Calculated properties

Cu2InBS4 [I-4]; vdW-DF2; energy of mixing from CuInS2 and CuBS2 in the I-42d structure: 20.69 meV/atom